Relaxed structures from a DFT study of these cases:
- a Ga dangling bond (backed by three N) with Si in place of the Ga near the interface of SiO2 on the polar faces of Al0.25Ga0.75N
- a Ga dangling bond (backed by three N) near the interface of SiO2 on the polar faces of Al0.25Ga0.75N

They can include metastable forms and reference structures, such as a clean host or a free molecule. Learned potentials proposed many of the starting structures, and made any amorphous part.

A periodic cell (Al20Ga58H5N75O73Si34, charge +1, net moment 1 μB), relaxed in HSE06:
265
Lattice="11.4786 0 0 -0.4415 11.4701 0 0.8757 -0.6175 24.9292" pbc="T T T"
N 8.489 7.163 0.493
N 2.299 8.823 0.46
N 4.618 11.05 0.604
N 9.399 4.143 0.701
N 3.289 5.702 0.735
N 0.158 6.431 0.722
N 5.415 7.917 0.702
N 6.233 4.878 0.76
N 1.879 0.401 0.883
N 10.366 1.122 0.947
N 7.219 1.89 0.886
N 1.03 3.379 0.867
N 10.752 9.549 0.858
N 7.777 10.306 0.864
N 4.128 2.679 0.968
Ga 10.288 7.697 1.234
Ga 4.089 9.286 1.222
Ga 3.741 0.833 1.322
Ga 11.15 4.684 1.346
Ga 8.023 5.394 1.251
Ga 1.918 7.02 1.272
Ga 7.213 8.496 1.307
Al 1.051 10.051 1.282
Ga 6.787 0.07 1.358
Ga 9.007 2.38 1.415
Ga 2.783 3.959 1.435
Al 5.013 6.158 1.384
Al 9.482 10.842 1.44
Al 0.588 1.64 1.466
Ga 5.903 3.156 1.51
N 8.029 5.435 3.249
N 10.269 7.706 3.221
N 4.101 9.214 3.232
N 1.099 9.969 3.208
N 6.768 0.075 3.314
N 3.722 0.841 3.3
N 0.622 1.629 3.333
N 11.164 4.676 3.297
N 5 6.205 3.289
N 1.968 7 3.267
N 7.153 8.47 3.263
N 9.439 10.781 3.318
N 8.968 2.392 3.363
N 5.903 3.191 3.426
N 2.802 3.984 3.373
Ga 1.946 0.313 3.875
Ga 10.319 1.11 3.926
Ga 4.116 2.641 3.948
Ga 1.025 3.422 3.947
Ga 9.385 4.196 3.924
Al 6.314 4.962 3.919
Al 3.256 5.736 3.91
Ga 0.162 6.467 3.868
Ga 8.505 7.207 3.885
Al 5.417 7.975 3.863
Al 2.38 8.745 3.883
Ga 10.779 9.489 3.851
Ga 7.654 10.259 3.909
Ga 4.568 11.006 3.919
Ga 7.204 1.859 3.97
N 1.932 0.324 5.831
N 6.318 4.959 5.822
N 3.226 5.742 5.821
N 8.514 7.23 5.847
N 5.408 8.011 5.783
N 2.397 8.724 5.821
N 10.771 9.501 5.808
N 10.314 1.096 5.869
N 7.185 1.825 5.912
N 4.107 2.634 5.895
N 0.989 3.427 5.885
N 9.435 4.198 5.88
N 0.182 6.435 5.856
N 7.617 10.294 5.877
N 4.591 10.994 5.892
Ga 8.976 2.378 6.45
Al 11.178 4.679 6.443
Al 1.923 6.968 6.415
Ga 10.297 7.73 6.418
Al 4.138 9.241 6.444
Ga 1.05 10.017 6.443
Ga 9.425 10.765 6.432
Al 6.758 0.072 6.477
Ga 3.692 0.825 6.475
Ga 0.611 1.605 6.467
Ga 5.889 3.171 6.482
Ga 2.775 3.943 6.45
Ga 8.072 5.446 6.502
Ga 5.004 6.233 6.493
Ga 7.167 8.494 6.479
N 11.179 4.655 8.342
N 1.919 6.946 8.338
N 6.755 0.089 8.38
N 3.662 0.865 8.44
N 0.642 1.56 8.421
N 8.975 2.362 8.378
N 5.859 3.213 8.445
N 2.802 3.902 8.393
N 10.27 7.757 8.375
N 4.174 9.213 8.367
N 1.053 10.072 8.429
N 9.435 10.743 8.384
N 8.031 5.429 8.471
N 5.05 6.23 8.498
N 7.131 8.462 8.461
Al 4.109 2.659 8.935
Ga 0.106 6.455 8.879
Ga 2.381 8.749 8.909
Al 1.946 0.348 9.043
Ga 10.306 1.076 8.964
Ga 7.2 1.893 9.009
Ga 1.028 3.371 9.026
Ga 9.409 4.142 8.998
Ga 3.269 5.663 9.025
Ga 8.514 7.226 9.042
Ga 10.768 9.513 9.028
Ga 7.651 10.268 8.988
Ga 4.555 11.026 9.014
Al 6.311 4.936 9.124
Al 5.419 7.988 9.138
N 4.074 2.71 10.777
N 2.364 8.67 10.849
N 10.3 1.055 10.873
N 9.429 4.079 10.914
N 11.542 6.583 10.852
N 7.69 10.27 10.907
N 1.966 0.347 10.999
N 7.249 1.897 10.962
N 0.969 3.305 10.981
N 3.164 5.711 11.014
N 8.666 7.267 11.025
N 4.522 11.004 11.01
N 6.319 4.934 11.091
N 5.365 8.057 11.139
N 10.785 9.417 11.13
Al 1.848 6.952 11.158
Ga 6.784 0.098 11.506
Ga 3.791 0.978 11.488
Al 9.018 2.331 11.53
Ga 11.168 4.647 11.525
Al 0.537 1.515 11.55
Ga 5.817 3.065 11.575
Ga 8.166 5.374 11.649
Si 10.324 7.704 11.56
Al 3.951 9.316 11.648
Ga 1.196 10.012 11.612
Ga 9.41 10.79 11.574
Ga 2.736 3.873 11.652
Ga 7.229 8.542 11.677
Ga 4.956 6.203 11.798
O 5.084 1.988 13.027
O 2.645 9.729 13.099
O 11.711 0.916 13.162
O 9.326 2.13 13.218
H 2.781 3.756 13.174
O 11.39 5.258 13.208
O 6.933 -0.114 13.268
O 8.711 5.27 13.349
O 7.574 8.895 13.436
O 4.972 6.049 13.616
O 9.079 11.034 13.707
Si 10.299 1.081 13.943
Si 7.496 10.385 14.033
Si 10.097 5.296 14.166
Si 5.221 2.284 14.639
O 3.278 7.708 14.614
Si 2.988 9.283 14.688
O 6.392 3.43 14.75
O 4.36 10.08 14.897
Si 4.132 6.362 14.958
O 3.752 2.727 15.145
O 10.074 6.624 15.117
O 10.221 4.049 15.174
O 2.993 5.231 15.22
O 5.641 1.025 15.543
O 10.626 1.486 15.464
O 6.902 10.449 15.542
O 1.176 3.225 15.66
Si 2.701 3.753 15.817
O 7.758 5.614 15.847
O 1.869 9.541 15.817
Si 5.365 10.923 15.848
Si 11.086 2.975 15.984
Si 7.132 4.101 16.04
O 5.035 6.586 16.32
Si 8.938 6.701 16.258
O 8.628 8.291 16.508
O 10.917 9.657 16.643
O 8.164 3.047 16.693
O 5.939 4.287 17.12
Si 0.959 9.392 17.172
Si 9.468 9.408 17.348
O 4.884 10.58 17.339
O 2.971 3.806 17.383
O 10.632 3.082 17.542
O 8.612 10.761 17.61
Si 5.588 5.774 17.652
O 9.464 6.192 17.701
O 1.071 7.935 17.913
Si 9.076 2.987 18.043
O 1.428 10.537 18.236
O 6.923 6.295 18.458
O 4.393 5.637 18.716
O 8.873 1.609 18.832
Si 3.131 4.615 18.75
O 9.867 8.929 18.843
Si 5.376 -0.453 18.899
Si 8.475 0.058 18.94
Si 8.433 5.795 18.89
O 8.586 4.184 19.03
O 1.83 5.546 18.984
O 4.492 0.894 19.109
O 6.904 -0.065 19.15
Si 1.381 7.071 19.28
Si 1.689 -0.372 19.762
O 3.399 3.43 19.8
O 4.456 9.734 19.785
O 2.107 1.175 19.96
O 2.61 7.819 20.007
Si 3.589 1.852 20.074
Si 9.948 9.854 20.181
O 8.669 10.818 20.249
O 11.199 10.863 20.19
O 8.908 6.507 20.251
O 11.573 6.909 20.272
Si 3.276 9.108 20.714
O 2.155 10.267 20.806
Si 10.174 7.135 21.044
O 10.016 8.726 21.315
O 4.341 1.886 21.499
O 5.791 -0.254 22.103
O 3.639 8.655 22.238
O 10.077 6.46 22.546
Si 5.24 1.158 22.6
O 5.357 4.2 23.239
O 6.138 8.629 23.187
O 11.469 4.286 23.304
O 1.567 7.3 23.262
O 6.427 1.939 23.386
O 10.206 1.913 23.398
O 8.779 4.101 23.409
O 2.757 4.686 23.364
O 7.39 6.247 23.408
O 1.546 0.862 23.529
Ga 6.02 10.369 23.535
O 8.204 -0.573 23.599
O 4.667 6.609 23.564
O 8.724 8.319 23.587
Si 2.711 8.367 23.555
O 4.125 0.65 23.743
Ga 7.016 3.711 23.732
Ga 1.2 5.561 23.691
Si 8.948 6.732 23.677
O 2.02 9.85 23.696
O 10.336 10.334 23.658
Si 10.208 3.456 23.811
Ga 11.278 0.581 23.89
Si 4.205 5.07 23.86
Si 6.144 7.226 23.853
Si 8.862 9.842 24.023
Si 2.721 -0.067 24.051
H 8.057 1.243 24.791
H 1.935 2.741 24.772
H 11.572 9.032 24.768
H 5.1 2.097 24.885

A periodic cell (Al20Ga58H5N75O73Si34), relaxed in HSE06:
265
Lattice="11.4786 0 0 -0.4415 11.4701 0 0.8757 -0.6175 24.9292" pbc="T T T"
N 8.493 7.171 0.487
N 2.301 8.831 0.452
N 4.621 11.056 0.597
N 9.401 4.15 0.69
N 3.294 5.708 0.726
N 0.161 6.438 0.712
N 5.42 7.924 0.694
N 6.237 4.885 0.751
N 10.755 9.557 0.849
N 1.881 0.407 0.875
N 10.37 1.128 0.937
N 7.222 1.897 0.878
N 1.033 3.385 0.857
N 7.781 10.314 0.853
N 4.132 2.686 0.961
Ga 8.027 5.401 1.25
Ga 10.292 7.705 1.232
Ga 4.093 9.292 1.221
Ga 3.744 0.84 1.322
Ga 11.153 4.69 1.342
Ga 1.921 7.026 1.27
Ga 7.217 8.504 1.307
Al 1.053 10.057 1.281
Ga 6.79 0.077 1.357
Ga 9.009 2.387 1.412
Ga 2.787 3.965 1.431
Al 5.018 6.165 1.38
Al 9.485 10.849 1.437
Al 0.591 1.647 1.463
Ga 5.906 3.163 1.507
N 8.032 5.442 3.24
N 10.271 7.713 3.21
N 4.105 9.22 3.223
N 1.102 9.976 3.2
N 6.771 0.082 3.307
N 3.725 0.848 3.292
N 0.625 1.637 3.325
N 11.167 4.683 3.286
N 5.004 6.212 3.28
N 1.972 7.007 3.255
N 7.156 8.477 3.255
N 9.441 10.788 3.309
N 8.971 2.399 3.354
N 5.907 3.2 3.418
N 2.806 3.991 3.364
Ga 1.948 0.32 3.876
Ga 10.322 1.117 3.926
Ga 4.119 2.649 3.95
Ga 1.028 3.43 3.946
Ga 9.388 4.204 3.924
Al 6.318 4.97 3.922
Al 3.26 5.743 3.909
Ga 0.164 6.474 3.868
Ga 8.509 7.215 3.887
Al 5.421 7.981 3.865
Al 2.383 8.752 3.881
Ga 10.781 9.495 3.853
Ga 7.657 10.266 3.912
Ga 4.571 11.013 3.921
Ga 7.207 1.867 3.97
N 1.935 0.332 5.822
N 6.322 4.967 5.818
N 3.23 5.749 5.811
N 0.185 6.443 5.84
N 8.517 7.238 5.837
N 5.412 8.018 5.778
N 2.402 8.731 5.808
N 10.773 9.507 5.799
N 10.316 1.105 5.86
N 7.188 1.832 5.905
N 4.111 2.642 5.889
N 0.993 3.436 5.877
N 9.437 4.208 5.871
N 7.619 10.3 5.869
N 4.594 11.001 5.886
Al 11.181 4.689 6.446
Al 1.924 6.974 6.415
Ga 10.3 7.736 6.431
Al 4.14 9.245 6.447
Ga 1.052 10.022 6.447
Ga 9.428 10.772 6.437
Al 6.762 0.079 6.479
Ga 3.694 0.833 6.478
Ga 0.613 1.613 6.466
Ga 8.98 2.389 6.452
Ga 5.893 3.181 6.487
Ga 2.777 3.953 6.454
Ga 8.077 5.459 6.512
Ga 5.006 6.241 6.501
Ga 7.173 8.498 6.49
N 11.18 4.66 8.331
N 1.922 6.953 8.319
N 6.756 0.098 8.375
N 3.665 0.875 8.436
N 0.644 1.566 8.411
N 8.976 2.372 8.372
N 5.862 3.222 8.442
N 2.806 3.913 8.39
N 10.274 7.761 8.367
N 4.177 9.22 8.362
N 1.06 10.077 8.413
N 9.434 10.753 8.373
N 8.035 5.441 8.467
N 5.052 6.237 8.497
N 7.137 8.469 8.458
Al 4.112 2.67 8.937
Ga 0.105 6.463 8.918
Ga 2.378 8.748 8.91
Al 1.944 0.35 9.037
Ga 10.306 1.083 8.964
Ga 7.204 1.901 9.014
Ga 1.027 3.381 9.025
Ga 9.412 4.155 9.004
Ga 3.263 5.681 9.034
Ga 7.655 10.273 8.992
Ga 4.558 11.03 9.015
Al 6.319 4.949 9.132
Ga 8.533 7.237 9.092
Al 5.425 7.997 9.145
Ga 10.766 9.512 9.054
N 4.079 2.716 10.777
N 2.36 8.671 10.846
N 10.297 1.078 10.868
N 9.43 4.091 10.913
N 11.554 6.552 10.854
N 7.688 10.281 10.909
N 1.968 0.352 10.99
N 7.251 1.906 10.961
N 0.977 3.305 10.97
N 3.168 5.723 11.02
N 8.655 7.272 11.045
N 4.526 11.011 11.006
N 6.323 4.94 11.095
N 5.361 8.067 11.135
N 10.791 9.461 11.071
Al 1.83 6.954 11.193
Ga 6.789 0.105 11.51
Ga 3.782 0.979 11.463
Al 0.538 1.525 11.544
Al 9.02 2.351 11.535
Ga 11.181 4.675 11.507
Ga 9.429 10.791 11.539
Ga 5.822 3.078 11.576
Ga 2.734 3.882 11.648
Al 3.944 9.32 11.647
Ga 1.16 10.005 11.578
Ga 8.186 5.415 11.654
Ga 7.249 8.531 11.676
Ga 4.962 6.214 11.793
Si 10.366 7.724 11.832
O 5.096 2.01 13.033
O 2.685 9.715 13.1
O 11.711 0.93 13.158
O 9.32 2.131 13.224
H 2.787 3.757 13.169
O 11.414 5.133 13.237
O 6.936 -0.073 13.278
O 8.715 5.234 13.364
O 7.515 8.914 13.445
O 4.971 6.056 13.618
O 9.078 11.037 13.714
Si 10.298 1.078 13.936
Si 7.493 10.406 14.027
Si 10.11 5.266 14.165
Si 5.226 2.291 14.64
O 3.289 7.709 14.663
Si 3.005 9.285 14.686
O 6.395 3.435 14.773
O 4.373 10.082 14.919
Si 4.144 6.36 14.966
O 3.752 2.725 15.148
O 10.098 6.585 15.138
O 10.198 4.039 15.214
O 3.001 5.231 15.233
O 10.632 1.475 15.463
O 6.917 10.476 15.548
O 5.637 1.035 15.556
O 1.175 3.223 15.675
Si 2.701 3.75 15.817
O 1.878 9.556 15.812
O 7.766 5.601 15.88
Si 5.379 10.935 15.851
Si 11.084 2.962 15.988
Si 7.143 4.087 16.061
O 5.055 6.566 16.33
Si 8.961 6.68 16.265
O 8.645 8.272 16.515
O 8.165 3.023 16.718
O 10.922 9.665 16.653
O 5.957 4.27 17.153
Si 0.969 9.4 17.161
Si 9.474 9.397 17.349
O 4.908 10.589 17.349
O 2.98 3.799 17.385
O 10.643 3.053 17.557
O 8.61 10.745 17.627
Si 5.603 5.763 17.663
O 9.478 6.186 17.719
O 1.081 7.944 17.912
Si 9.089 2.971 18.057
O 1.44 10.542 18.232
O 6.933 6.284 18.483
Si 3.138 4.615 18.745
O 4.402 5.633 18.724
O 9.874 8.918 18.847
Si 5.385 -0.447 18.904
O 8.888 1.596 18.857
Si 8.446 5.784 18.901
Si 8.48 0.048 18.955
O 8.604 4.173 19.045
O 1.838 5.55 18.974
O 4.498 0.899 19.112
O 6.91 -0.06 19.178
Si 1.39 7.074 19.272
Si 1.694 -0.371 19.756
O 3.396 3.434 19.805
O 4.459 9.739 19.788
O 2.111 1.176 19.962
O 2.619 7.818 20.006
Si 3.591 1.857 20.073
Si 9.959 9.847 20.18
O 11.202 10.866 20.179
O 8.921 6.498 20.264
O 11.587 6.902 20.27
O 8.673 10.801 20.263
Si 3.279 9.111 20.712
O 2.153 10.265 20.802
Si 10.19 7.131 21.046
O 10.041 8.722 21.316
O 4.344 1.891 21.498
O 5.793 -0.251 22.102
O 3.643 8.66 22.237
Si 5.244 1.162 22.597
O 10.092 6.465 22.552
O 5.362 4.205 23.229
O 6.145 8.635 23.179
O 11.476 4.289 23.294
O 1.57 7.306 23.254
O 6.432 1.945 23.378
O 10.214 1.92 23.385
O 8.782 4.101 23.394
O 2.763 4.697 23.353
O 7.399 6.256 23.402
O 1.55 0.867 23.518
Ga 6.022 10.374 23.536
O 8.207 -0.566 23.588
O 4.676 6.614 23.555
O 8.731 8.328 23.576
Si 2.712 8.374 23.553
O 10.338 10.344 23.644
O 4.128 0.656 23.738
Ga 7.02 3.716 23.729
Ga 1.203 5.567 23.687
Si 8.955 6.743 23.675
O 2.022 9.858 23.685
Si 10.212 3.462 23.802
Si 6.151 7.233 23.848
Ga 11.283 0.589 23.886
Si 4.211 5.076 23.854
Si 2.724 -0.061 24.046
Si 8.866 9.851 24.015
H 8.059 1.249 24.784
H 1.938 2.747 24.763
H 11.576 9.04 24.759
H 5.104 2.102 24.878

A periodic cell (Al20Ga58H5N75O73Si34, charge -1, net moment 1 μB), relaxed in HSE06:
265
Lattice="11.4786 0 0 -0.4415 11.4701 0 0.8757 -0.6175 24.9292" pbc="T T T"
N 2.267 8.833 0.426
N 8.458 7.178 0.481
N 4.583 11.051 0.574
N 9.362 4.152 0.661
N 6.204 4.885 0.725
N 3.26 5.708 0.694
N 0.124 6.438 0.677
N 5.389 7.92 0.667
N 0.995 3.386 0.828
N 10.717 9.555 0.819
N 7.739 10.311 0.823
N 1.836 0.404 0.852
N 10.331 1.134 0.912
N 7.18 1.897 0.853
N 4.092 2.689 0.943
Ga 7.99 5.401 1.233
Ga 1.884 7.023 1.24
Ga 10.257 7.705 1.213
Ga 4.057 9.287 1.2
Ga 6.751 0.077 1.336
Ga 3.702 0.84 1.297
Ga 11.114 4.691 1.314
Ga 7.178 8.504 1.292
Al 1.012 10.055 1.261
Al 0.551 1.649 1.442
Ga 8.966 2.389 1.386
Ga 2.746 3.968 1.409
Al 4.981 6.164 1.357
Al 9.445 10.849 1.404
Ga 5.866 3.164 1.487
N 7.983 5.438 3.213
N 1.927 7.002 3.22
N 10.226 7.709 3.181
N 7.107 8.475 3.23
N 4.059 9.216 3.192
N 1.055 9.973 3.171
N 6.72 0.082 3.278
N 3.678 0.847 3.264
N 0.579 1.638 3.299
N 8.92 2.4 3.322
N 2.76 3.991 3.338
N 11.12 4.681 3.254
N 4.958 6.208 3.253
N 9.392 10.788 3.272
N 5.857 3.199 3.394
Ga 0.12 6.471 3.844
Al 5.371 7.977 3.847
Ga 10.73 9.493 3.824
Ga 1.901 0.319 3.854
Ga 10.271 1.117 3.894
Ga 7.157 1.867 3.949
Ga 4.07 2.647 3.933
Ga 0.982 3.432 3.925
Ga 9.342 4.203 3.901
Al 6.268 4.967 3.906
Al 3.213 5.741 3.89
Ga 8.46 7.21 3.861
Al 2.335 8.747 3.853
Ga 7.607 10.266 3.885
Ga 4.52 11.01 3.899
N 1.878 0.328 5.792
N 10.255 1.107 5.818
N 0.942 3.438 5.85
N 9.384 4.206 5.841
N 6.264 4.96 5.796
N 3.176 5.744 5.786
N 0.136 6.437 5.804
N 8.456 7.229 5.8
N 5.353 8.011 5.752
N 2.347 8.723 5.766
N 10.709 9.501 5.758
N 7.556 10.297 5.829
N 7.129 1.831 5.878
N 4.054 2.638 5.868
N 4.532 10.995 5.857
Ga 0.55 1.614 6.432
Ga 8.922 2.389 6.431
Ga 2.726 3.952 6.448
Al 11.126 4.689 6.426
Al 1.873 6.974 6.399
Ga 10.241 7.724 6.394
Al 4.076 9.236 6.429
Ga 0.993 10.008 6.411
Ga 9.364 10.773 6.398
Al 6.701 0.075 6.452
Ga 3.635 0.829 6.466
Ga 5.834 3.177 6.48
Ga 8.019 5.453 6.495
Ga 4.948 6.233 6.492
Ga 7.117 8.494 6.463
N 6.685 0.094 8.338
N 8.909 2.377 8.343
N 11.119 4.658 8.304
N 1.867 6.956 8.291
N 10.203 7.734 8.311
N 4.107 9.204 8.332
N 0.977 10.057 8.35
N 9.352 10.761 8.317
N 3.594 0.865 8.423
N 0.566 1.571 8.362
N 5.796 3.216 8.431
N 2.755 3.913 8.382
N 7.97 5.428 8.441
N 7.078 8.462 8.417
N 4.989 6.222 8.478
Ga 10.233 1.081 8.933
Al 4.051 2.665 8.945
Ga 0.056 6.466 8.896
Ga 2.299 8.758 8.938
Al 1.84 0.322 8.981
Ga 7.142 1.89 8.999
Ga 0.968 3.381 9
Ga 9.353 4.154 8.995
Ga 3.193 5.692 9.046
Ga 10.675 9.496 8.988
Ga 7.583 10.27 8.961
Ga 4.499 11.001 8.991
Al 6.26 4.942 9.135
Ga 8.47 7.225 9.067
Al 5.368 7.985 9.118
N 10.222 1.078 10.835
N 4.027 2.674 10.8
N 11.497 6.56 10.817
N 1.826 0.341 10.88
N 7.197 1.892 10.929
N 0.923 3.323 10.934
N 9.375 4.09 10.906
N 2.281 8.703 10.851
N 10.599 9.418 10.924
N 7.586 10.288 10.869
N 3.101 5.73 11.037
N 8.58 7.247 11.012
N 4.449 10.979 10.979
N 6.272 4.933 11.097
N 5.334 8.037 11.072
Al 1.763 6.993 11.238
Ga 3.611 0.888 11.254
Ga 6.694 0.107 11.503
Al 0.476 1.538 11.477
Al 8.956 2.344 11.519
Ga 11.133 4.696 11.478
Ga 9.34 10.78 11.476
Ga 5.785 3.071 11.591
Ga 7.192 8.526 11.634
Ga 2.675 3.87 11.654
Ga 8.144 5.415 11.675
Al 3.914 9.243 11.66
Ga 0.934 9.971 11.726
Ga 4.915 6.223 11.792
Si 10.287 7.758 11.762
O 11.681 1.071 13.12
O 5.293 2.165 13.126
O 9.239 2.151 13.218
H 2.741 3.727 13.176
O 11.434 5.168 13.199
O 3.16 9.231 13.247
O 6.889 -0.116 13.262
O 8.743 5.273 13.38
O 7.533 8.911 13.395
O 4.963 6.211 13.628
O 9.072 11.065 13.636
Si 10.271 1.123 13.893
Si 7.505 10.402 13.978
Si 10.152 5.289 14.161
Si 5.38 2.365 14.716
O 6.477 3.559 14.937
Si 3.219 9.205 14.864
Si 4.314 6.316 15.097
O 3.873 2.686 15.225
O 10.302 4.049 15.199
O 3.133 5.196 15.238
O 10.175 6.589 15.165
O 4.359 10.288 15.152
O 3.585 7.725 15.327
O 10.649 1.485 15.425
O 7.019 10.477 15.526
O 5.883 1.137 15.636
O 1.282 3.194 15.65
Si 2.805 3.726 15.827
O 1.89 9.53 15.773
Si 11.183 2.947 15.948
Si 5.534 11.031 15.935
O 7.943 5.531 16.042
Si 7.307 4.03 16.229
Si 9.095 6.666 16.346
O 5.346 6.28 16.379
O 8.713 8.245 16.585
O 10.949 9.697 16.716
O 8.356 2.928 16.773
Si 1.023 9.412 17.138
O 3.065 3.815 17.404
O 6.226 4.119 17.445
Si 9.512 9.391 17.416
O 10.825 3.024 17.542
O 5.224 10.685 17.474
O 8.605 10.707 17.738
Si 5.801 5.635 17.804
O 9.663 6.219 17.801
O 1.119 7.974 17.941
Si 9.296 2.923 18.099
O 1.531 10.559 18.197
O 7.102 6.236 18.616
Si 3.231 4.634 18.758
O 4.534 5.602 18.795
O 9.126 1.568 18.944
O 9.928 8.894 18.907
Si 5.544 -0.372 19.016
O 1.952 5.597 18.962
Si 8.636 5.755 18.967
Si 8.589 0.06 19.081
O 8.835 4.146 19.074
O 4.581 0.929 19.166
Si 1.49 7.109 19.279
O 7.028 0.09 19.41
Si 1.777 -0.354 19.712
O 3.436 3.458 19.831
O 4.591 9.777 19.839
O 2.154 1.203 19.913
O 2.729 7.869 19.983
Si 3.627 1.882 20.081
Si 10.067 9.826 20.226
O 11.296 10.856 20.158
O 9.083 6.458 20.345
O 11.732 6.893 20.335
O 8.783 10.774 20.369
Si 3.372 9.156 20.714
O 2.255 10.319 20.773
Si 10.337 7.124 21.11
O 10.207 8.715 21.37
O 4.318 1.913 21.536
O 5.759 -0.246 22.108
O 3.66 8.692 22.255
Si 5.22 1.165 22.615
O 10.179 6.48 22.63
O 5.341 4.201 23.204
O 1.569 7.302 23.215
O 6.154 8.629 23.151
O 11.473 4.249 23.273
O 2.741 4.706 23.318
O 6.411 1.942 23.392
O 10.17 1.914 23.36
O 8.761 4.103 23.356
O 7.405 6.26 23.38
O 1.519 0.871 23.49
O 4.673 6.608 23.521
O 8.728 8.334 23.531
Si 2.69 8.384 23.535
Ga 5.99 10.361 23.527
O 8.172 -0.564 23.564
O 10.305 10.355 23.631
O 4.096 0.65 23.744
Ga 7 3.721 23.712
Ga 1.172 5.566 23.654
Si 8.96 6.754 23.67
O 1.976 9.859 23.654
Si 10.184 3.457 23.775
Si 4.189 5.077 23.823
Si 6.144 7.226 23.822
Ga 11.251 0.597 23.865
Si 2.684 -0.063 24.026
Si 8.832 9.854 23.988
H 1.9 2.747 24.735
H 11.54 9.036 24.73
H 8.011 1.25 24.759
H 5.067 2.112 24.861
